According to DFT-PBEsol, Zr₄Fe₇Ge₆ (Im3̄m, #229) (+4.5% isotropic strain within the (001) plane) (remark: doubtful) has a magnetization M of 0.34 Bohr magnetons per atom.